Calculations on tetragonal ordered Zr0.25Ti0.75O2 (space group P-4m2) with GW (G₀W₀@PBEsol) yield a calculated bandgap energy of 3.69 eV.

With PET-MAD-S 1.6 (machine-learned potential), we obtain for rhombohedral Mg2Pb2As3P (space group R3m) a ΔHf of -0.23 eV atom⁻¹.

Calculations on orthorhombic In3Na5O4 (space group Cmmm) (at 5 GPa) with DFT-PBEsol yield a volume of 15.5 A^3/atom.

Calculations on tetragonal NbSiP (space group P4/nmm) with PET-OMat-S (machine-learned potential) (remark: without LO-TO splitting) yield a highest Γ-point phonon frequency of 440 1/cm.

Calculations on trigonal Ge3C (space group P-3m1) with PET-OMat-S (machine-learned potential) yield a compression modulus of 69 GPa.

Calculations on tetragonal LaBiScAlO6 (space group P4_2/m) with MACE-MPA-0 (machine-learned potential) yield a volume of 12.2 A^3/atom.

Calculations on tetragonal Sr2ZrHfO6 (space group P4/mmm) (at 8 GPa) with HSE06@PBE yield a calculated smallest direct gap of 5.713 eV.

With SevenNet-l3i5 (machine-learned potential), we obtain for orthorhombic Ba3HfZr2O9 (space group Cmmm) an isotropic shear modulus μ (Hill approximation) of 91.47 GPa, a modulus of elasticity (Hill average) of 228.4 GPa, a ν_VRH of 0.249, an isotropic aggregate VP of 6.404 km/s, a vt (polycrystal) of 3.704 km/s and a ΘD (elastic) of 493.9 K.

With revPBE, we obtain for cubic FeCoMn2 (space group Fm-3m) a calculated bandgap energy of 0.00 eV.

Calculations on orthorhombic ordered W0.5Mo0.5N (space group Imm2) (-0.5% uniaxial strain along [010]) with DFT-PBEsol yield a volume of 9.9 A^3/atom.

With rev-vdW-DF2, we obtain for MnPO3 (space group C2/m) an electron effective mass m* of 2.36 m_0.

With PW91, we obtain for rhombohedral Li2TaNbO6 (space group R-3) (+2% uniaxial strain along [1-100], other dimensions held) (remark: doubtful) an electron effective mass m* of 0.60 m_0.

Calculations on β-GaAlO3 (+3% uniaxial strain along [010]) with DFT-PBE yield a distance from gallium to the furthest atom in its first coordination sphere of 2.138 angstrom and an average strain perpendicular to the loading direction of -0.823 %.

Calculations on GeSi3O8 (space group C2) (-1.5% biaxial strain in the (001) plane) with HSE06@PBE yield a calculated bandgap energy of 6.62 eV.

Calculations on hexagonal Zr3C2 (space group P6_3/mmc) (on the lattice of Ti3C2) with DFT (r2SCAN) yield an average nearest-neighbor distance ⟨dNN⟩ of 2.151 angstrom and a mean radius of the first coordination shell around the zirconium site of 2.180 angstrom.

Calculations on MnFeSe2 (space group P-4m2) with DFT (LDA) (remark: doubtful) yield a ΔHf of -0.32 eV atom⁻¹.